First-principles data

- RbCd2BO3BrCl (space group R3): MACE-MPA-0 (machine-learned potential) volume per atom 27.5 Å3/atom
- CuBiOTe (space group P4/nmm), -0.75% uniaxial strain along [100]: PET-MAD-S 1.6 (machine-learned potential) volume per atom 19.6 Å3/atom
- SrN3I (space group P21/m): BEEF-vdW volume per atom 22.0 Å3/atom
- LaBiO2S (space group P21/m): DFT-LDA volume per atom 19.2 Å3/atom